Simulation summary

| compound | case | functional | remark | ¹⁷O quadrupole coupling constant (C_Q) [MHz] |
|---|---|---|---|---|
| amorphous InGaZnO4 with a low mass density of 4.75 g cm⁻³ | O atom (bonded to 2 In and 2 Ga; 3.35 Å from the defect) at an O vacancy (charge 0; the missing O was bonded to 1 In, 1 Ga and 1 Zn; nearest metals In at 1.7 Å, Ga at 1.7 Å, Zn at 2.4 Å, Ga at 3.0 Å and Zn at 3.7 Å) | LAK on r2SCAN geometries | such values missed their lab check; a learned potential made the glass | 3.80 |